With DFT-HSE06, we obtain for B replacing one Si atom near the interface of the Si4O5N2/Si(001) stack after H addition (7.7 angstroms inside the silicon from interface 1) (remark: one site in one model; not checked against measurements) a binding energy of H relative to a free H atom (positive if bound), charge state -1 before and after binding of 1.01 eV, a BE relative to gas-phase atomic H (EF − EV = 0 in Si, positive = favorable binding) of 2.36 eV, a binding energy Eb with respect to a free H atom (EF at Si mid-gap, Eb > 0 if bound) of 1.80 eV and an energy required to remove H as a free atom with EF at the bottom of the Si conduction band of 1.23 eV.
Calculations on a Ga dangling bond (backed by three N) with added H near the interface of Al2O3 on Al0.25Ga0.75N(0001) (0.8 Å into the Al0.25Ga0.75N from interface 1, the Ga face, (0001), of Al0.25Ga0.75N against Al2O3) with HISS (remark: one site in one model; a lower structure may be missing; the passivant doesn't stay bonded at the defect; the defect moves or rebonds away from this site; its depth differs with its charge; not checked against measurements) yield a binding energy of H relative to a free H atom (positive if bound), charge state +1 before and after binding of 0.96 eV.
With DFT-HSE06, we obtain for N on O's site with added H near the interface of amorphous Al2O3 on amorphous InGaZnO4 (0.2 Å into the amorphous InGaZnO4 from interface 1) (remark: one site in one model; includes a wider rearrangement of the stack; its depth differs with its charge; the passivant doesn't stay bonded at the defect; an unsure charge correction; not checked against measurements) a detachment energy of hydrogen as a free atom when the Fermi level lies at the valence band edge of amorphous InGaZnO4 of 5.19 eV and an Eb(H) at EF = midgap of a-InGaZnO4 (vs. free H atom, Eb > 0 means bound) of 3.88 eV.
Calculations on B on Si's site with added H near the interface of pseudomorphic Si0.75Ge0.25 on Si(001) (7.5 angstroms inside the silicon from interface 1) with DFT-HSE06 (remark: one site in one model; not checked against measurements) yield a H BE w.r.t. isolated atom (Fermi level at Si0.75Ge0.25 VB maximum, positive = bound) of 2.00 eV, a binding energy relative to an isolated H atom with the Fermi level at midgap of Si0.75Ge0.25 (positive = bound) of 1.54 eV and a binding energy with respect to free atomic hydrogen for a Fermi level at the Si0.75Ge0.25 conduction-band edge (positive means favourable) of 1.09 eV.
With r2SCAN+rVV10, we obtain for the O-centered Hf₂O dangling bond near the monolayer MoS2–amorphous HfO2 interface after H addition (at a depth of 1.2 Å in amorphous HfO2 from interface 1) (remark: one site in one model; a lower structure may be missing; not checked against measurements) an Eb relative to an isolated H atom (positive if bound), EF at the valence-band maximum of monolayer MoS2 of 4.88 eV, a binding energy relative to a free H atom, positive if bound, Fermi level at the gap center of 1L MoS2 of 4.01 eV and a ΔEb (positive if bound) vs. a free H atom, EF = Ec of monolayer MoS2 of 3.15 eV.
Calculations on near-interfacial V_O defect with one H atom added, a-Al2O3 on a-SiO2 (at a depth of 0.5 Å in amorphous SiO2 from interface 1) with DFT-r2SCAN (remark: one site in one model; includes a wider rearrangement of the stack; the passivant doesn't stay bonded at the defect; an unsure charge correction; its depth differs with its charge; not checked against measurements) yield a detachment energy of hydrogen as a free atom when the Fermi level lies at the valence band edge of amorphous Al2O3 of 4.23 eV.
Calculations on W on Ga's site with added H near the interface of amorphous SiO2 on β-Ga2O3(-201) (site 2.6 Å deep in the β-Ga2O3 layer from interface 1) with DFT-HSE06 (remark: one site in one model; includes a wider rearrangement of the stack; not checked against measurements) yield a binding energy of H relative to a free H atom (positive if bound), charge state 0 before and after binding of 1.98 eV and a binding energy (positive if bound) relative to a free H atom (Fermi level at the CBM of β-Ga2O3) of 1.98 eV.
Calculations on near-interfacial V_O defect with one H atom added, a-HfO2 on a-Al2O3 (at a depth of 0.1 Å in amorphous Al2O3 from interface 1) with DFT-HSE06 (remark: one site in one model; the defect moves or rebonds away from this site; a lower structure may be missing; the passivant doesn't stay bonded at the defect; not checked against measurements) yield a detachment energy of hydrogen as a free atom when the Fermi level lies at the valence band edge of amorphous HfO2 of 5.31 eV.
Calculations on the V_Si-H complex near the interface of SiO2 on polar 4H-SiC faces (in the 4H-SiC, 0.7 Å away from interface 1 with SiO2, Si face (0001)) with DFT-HSE06 (remark: one site in one model; the defect moves or rebonds away from this site; includes a wider rearrangement of the stack; the passivant doesn't stay bonded at the defect; its depth differs with its charge; not checked against measurements) yield a binding energy of H relative to a free H atom (positive if bound), charge state +2 before and after binding of 1.81 eV and a binding energy relative to an isolated H atom (positive if bound) with the Fermi level at the 4H-SiC valence band maximum of 2.95 eV.
Calculations on a •In≡P2O dangling bond with an added H, near the HfO2/InP(001) interface with In termination (interface 2: InP(001)/HfO2, lower InP face, cation termination, 1.0 Å into InP) with DFT-HSE06 (remark: one site in one model; a lower structure may be missing; not checked against measurements) yield a binding energy relative to an isolated H atom with the Fermi level at midgap of InP (positive = bound) of 1.18 eV and a binding energy with respect to free atomic hydrogen for a Fermi level at the InP conduction-band edge (positive means favourable) of 1.84 eV.
With DFT-HSE06, we obtain for a regular Ge-Ge bond near the GeO2/Ge(001) interface with an H atom added (1.1 angstroms inside the germanium from interface 1) (remark: one site in one model; the passivant doesn't stay bonded at the defect; the defect moves or rebonds away from this site; includes a wider rearrangement of the stack; not checked against measurements) a binding energy of H relative to a free H atom (positive if bound), charge state 0 before and after binding of 1.99 eV, a binding energy Eb with respect to a free H atom (EF at Ge mid-gap, Eb > 0 if bound) of 2.25 eV and an energy required to remove H as a free atom with EF at the bottom of the Ge conduction band of 2.58 eV.
With HISS, we obtain for V_P + H near the Al2O3/InP(001) interface with In termination (2.0 Å from interface 1 into the InP, whose upper (001) face is cation-terminated and abuts Al2O3) (remark: one site in one model; the passivant doesn't stay bonded at the defect; includes a wider rearrangement of the stack; its depth differs with its charge; not checked against measurements) a binding energy of H relative to a free H atom (positive if bound), charge state +2 before and after binding of 3.28 eV and a H BE w.r.t. isolated atom (Fermi level at InP VB maximum, positive = bound) of 2.55 eV.
Calculations on C substituting for O, with H added, near the a-SiO2/a-InGaZnO4 interface (at a depth of 2.5 Å in amorphous InGaZnO4 from interface 2) with DFT-HSE06 (remark: one site in one model; includes a wider rearrangement of the stack; an unsure charge correction; the passivant doesn't stay bonded at the defect; its depth differs with its charge; not checked against measurements) yield a binding energy of H relative to a free H atom (positive if bound), charge state +5 before and after binding of 4.35 eV.
With DFT-r2SCAN, we obtain for Ge on Ga's site with added H near the interface of Al2O3 on GaN(0001) (at a depth of 3.5 Å in GaN, measured from interface 1 between its Ga face (0001) and Al2O3) (remark: one site in one model; not checked against measurements) a binding energy of H relative to a free H atom (positive if bound), charge state +1 before and after binding of -0.18 eV and a binding energy with respect to free atomic hydrogen for a Fermi level at the GaN conduction-band edge (positive means favourable) of 1.14 eV.
With DFT-r2SCAN, we obtain for near-interfacial V_O defect with one H atom added, a-HfO2 on a-InGaZnO4 (at a depth of 6.3 Å in amorphous InGaZnO4 from interface 1) (remark: one site in one model; a nearby site is lower; a lower state of another sort isn't counted; a lower structure may be missing; the passivant doesn't stay bonded at the defect; includes a wider rearrangement of the stack; its depth differs with its charge; not checked against measurements) a detachment energy of hydrogen as a free atom when the Fermi level lies at the valence band edge of amorphous InGaZnO4 of 4.56 eV, an Eb(H) at EF = midgap of a-InGaZnO4 (vs. free H atom, Eb > 0 means bound) of 3.81 eV and a dissociation energy for release of a free H atom, EF = E_CBM of a-InGaZnO4 of 3.05 eV.
Calculations on C substituting for O, with H added, near the a-Al2O3/a-In3GaZn2O8 interface (at a depth of 0.3 Å in amorphous Al2O3 from interface 1) with DFT-r2SCAN (remark: one site in one model; includes a wider rearrangement of the stack; not checked against measurements) yield a binding energy of H relative to a free H atom (positive if bound), charge state +4 before and after binding of 2.41 eV, a binding energy of H relative to a free H atom (positive if bound), charge state +2 before and after binding of 2.46 eV and a binding energy of H relative to a free H atom (positive if bound), charge state 0 before and after binding of 2.69 eV.
Calculations on B replacing one Si atom near the interface of the SiO2/Si(001) stack after H addition (0.6 angstroms inside the silicon from interface 1) with DFT-r2SCAN (remark: one site in one model; not checked against measurements) yield a binding energy of H relative to a free H atom (positive if bound), charge state +1 before and after binding of 1.89 eV, a binding energy of H relative to a free H atom (positive if bound), charge state 0 before and after binding of 3.23 eV, a binding energy of H relative to a free H atom (positive if bound), charge state -1 before and after binding of 0.80 eV, a BE relative to gas-phase atomic H (EF − EV = 0 in Si, positive = favorable binding) of 3.23 eV, a binding energy Eb with respect to a free H atom (EF at Si mid-gap, Eb > 0 if bound) of 3.23 eV and an energy required to remove H as a free atom with EF at the bottom of the Si conduction band of 2.87 eV.
Calculations on an N vacancy with added H near the Si3N4/Si(001) interface (at a depth of 3.7 Å in amorphous Si3N4 from interface 1) with DFT-r2SCAN (remark: one site in one model; not checked against measurements) yield a binding energy of H relative to a free H atom (positive if bound), charge state 0 before and after binding of 3.09 eV, a binding energy of H relative to a free H atom (positive if bound), charge state -1 before and after binding of 1.53 eV, a BE relative to gas-phase atomic H (EF − EV = 0 in Si, positive = favorable binding) of 2.93 eV, a binding energy Eb with respect to a free H atom (EF at Si mid-gap, Eb > 0 if bound) of 3.09 eV and an energy required to remove H as a free atom with EF at the bottom of the Si conduction band of 2.84 eV.
With HISS, we obtain for C on N's site with added H near the interface of Si3N4 on the polar faces of GaN (at a depth of 1.4 Å in GaN, measured from interface 1 between its Ga face (0001) and Si3N4) (remark: one site in one model; its depth differs with its charge; not checked against measurements) a binding energy of H relative to a free H atom (positive if bound), charge state 0 before and after binding of 4.51 eV, a H BE w.r.t. isolated atom (Fermi level at GaN VB maximum, positive = bound) of 3.89 eV, a binding energy relative to an isolated H atom with the Fermi level at midgap of GaN (positive = bound) of 3.87 eV and a binding energy with respect to free atomic hydrogen for a Fermi level at the GaN conduction-band edge (positive means favourable) of 1.84 eV.
With r2SCAN+rVV10, we obtain for an S vacancy with added H near the interface of amorphous HfO2 on monolayer WS2 (1.5 Å into the monolayer WS2 from interface 1) (remark: one site in one model; the passivant doesn't stay bonded at the defect; its depth differs with its charge; not checked against measurements) a binding energy of H relative to a free H atom (positive if bound), charge state 0 before and after binding of 2.95 eV, a binding energy of H relative to a free H atom (positive if bound), charge state -1 before and after binding of 2.66 eV, an Eb relative to an isolated H atom (positive if bound), EF at the valence-band maximum of monolayer WS2 of 4.15 eV, a binding energy relative to a free H atom, positive if bound, Fermi level at the gap center of 1L WS2 of 3.29 eV and a ΔEb (positive if bound) vs. a free H atom, EF = Ec of monolayer WS2 of 2.66 eV.
With DFT-r2SCAN, we obtain for a V_O–H pair near the monoclinic HfO2(001)/amorphous SiO2 heterointerface (at a depth of 0.6 Å in amorphous SiO2 from interface 1) (remark: one site in one model; its rebonding leaves an atom further out short of a bond; not checked against measurements) a binding energy of H relative to a free H atom (positive if bound), charge state -1 before and after binding of 3.04 eV and a binding energy (positive if bound) relative to a free H atom (Fermi level at the CBM of monoclinic HfO2) of 2.88 eV.
With DFT-r2SCAN, we obtain for an N dangling bond (backed by two Si) with added H near the interface of Si3N4 on the polar faces of Al0.25Ga0.75N (5.3 Å into the amorphous Si3N4 from interface 1, the metal face, (0001), of Al0.25Ga0.75N against Si3N4) (remark: one site in one model; a lower structure may be missing; a form with H as a separate proton is probably lower; not checked against measurements) a binding energy of H relative to a free H atom (positive if bound), charge state 0 before and after binding of 4.35 eV and a H BE w.r.t. isolated atom (Fermi level at Al0.25Ga0.75N VB maximum, positive = bound) of 3.18 eV.
With HISS, we obtain for near-interfacial V_O defect with one H atom added, a-ZrO2 on a-Al2O3 (at a depth of 5.2 Å in amorphous Al2O3 from interface 1) (remark: one site in one model; a nearby site is lower; a lower state of another sort isn't counted; a lower structure may be missing; the passivant doesn't stay bonded at the defect; not checked against measurements) a binding energy of H relative to a free H atom (positive if bound), charge state +2 before and after binding of 2.07 eV.
Calculations on P on Ge's site with added H near the interface of pseudomorphic Si0.5Ge0.5 on Si(001) (3.5 Å into the Si0.5Ge0.5 from interface 1) with DFT-r2SCAN (remark: one site in one model; the passivant doesn't stay bonded at the defect; not checked against measurements) yield a H BE w.r.t. isolated atom (Fermi level at Si0.5Ge0.5 VB maximum, positive = bound) of 1.21 eV, a binding energy relative to an isolated H atom with the Fermi level at midgap of Si0.5Ge0.5 (positive = bound) of 1.42 eV and a binding energy with respect to free atomic hydrogen for a Fermi level at the Si0.5Ge0.5 conduction-band edge (positive means favourable) of 1.63 eV.
Calculations on an S vacancy with added H near the interface of h-BN on monolayer MoS2 (1.5 Å into the monolayer MoS2 from interface 1) with r2SCAN+rVV10 (remark: one site in one model; includes a wider rearrangement of the stack; a broken-symmetry spin state; not checked against measurements) yield a binding energy of H relative to a free H atom (positive if bound), charge state -1 before and after binding of 2.81 eV and a ΔEb (positive if bound) vs. a free H atom, EF = Ec of monolayer MoS2 of 2.81 eV.
Calculations on near-interfacial V_O defect with one H atom added, a-ZrO2 on a-SiO2 (at a depth of 1.2 Å in amorphous ZrO2 from interface 1) with DFT-HSE06 (remark: one site in one model; the defect moves or rebonds away from this site; a lower structure may be missing; the passivant doesn't stay bonded at the defect; includes a wider rearrangement of the stack; not checked against measurements) yield a binding energy of H relative to a free H atom (positive if bound), charge state +2 before and after binding of 0.94 eV.
Calculations on a Ga vacancy decorated with H near the interface of an Al2SiO5 overlayer on GaN(0001) (at a depth of 3.5 Å in GaN, measured from interface 1 between its Ga face (0001) and Al2SiO5) with HISS (remark: one site in one model; includes a wider rearrangement of the stack; a broken-symmetry spin state; not checked against measurements) yield a binding energy of H relative to a free H atom (positive if bound), charge state +1 before and after binding of 3.60 eV.
Calculations on Si on Ga's site with added H near the interface of amorphous Al2O3 on β-Ga2O3(-201) (site 2.3 Å deep in the β-Ga2O3 layer from interface 1) with DFT-HSE06 (remark: one site in one model; its depth differs with its charge; not checked against measurements) yield a binding energy (positive if bound) relative to a free H atom (Fermi level at the VBM of β-Ga2O3) of 5.35 eV, a binding energy (positive if bound) relative to a free H atom (Fermi level at mid-gap of β-Ga2O3) of 3.25 eV and a binding energy (positive if bound) relative to a free H atom (Fermi level at the CBM of β-Ga2O3) of 1.16 eV.
With DFT-HSE06, we obtain for N substituting for O, with H added, near the a-Al2O3/a-InGaZn4O7 interface (at a depth of 2.2 Å in amorphous InGaZn4O7 from interface 1) (remark: one site in one model; includes a wider rearrangement of the stack; the passivant doesn't stay bonded at the defect; not checked against measurements) a binding energy of H relative to a free H atom (positive if bound), charge state +3 before and after binding of 3.47 eV.
Calculations on N on O's site with added H near the interface of amorphous HfO2 on amorphous In2O3 (2.3 Å into the amorphous In2O3 from interface 1) with DFT-r2SCAN (remark: one site in one model; the passivant doesn't stay bonded at the defect; its depth differs with its charge; not checked against measurements) yield a binding energy of H relative to a free H atom (positive if bound), charge state 0 before and after binding of 4.44 eV.
Calculations on Si on Ga's site with added H near the interface of pseudomorphic Al0.25Ga0.75N on GaN(0001) (at a depth of 3.6 Å in GaN, measured from interface 1 between its Ga face (0001) and Al0.25Ga0.75N) with DFT-r2SCAN (remark: one site in one model; not checked against measurements) yield a binding energy with respect to free atomic hydrogen for a Fermi level at the GaN conduction-band edge (positive means favourable) of 0.92 eV.
Calculations on N substituting for O, with H added, near the a-Al2O3/a-InGa3Zn2O8 interface (at a depth of 0.2 Å in amorphous InGa3Zn2O8 from interface 1) with HISS (remark: one site in one model; a nearby site is lower; a lower state of another sort isn't counted; includes a wider rearrangement of the stack; an unsure charge correction; the passivant doesn't stay bonded at the defect; its depth differs with its charge; not checked against measurements) yield a detachment energy of hydrogen as a free atom when the Fermi level lies at the valence band edge of amorphous InGa3Zn2O8 of 6.85 eV.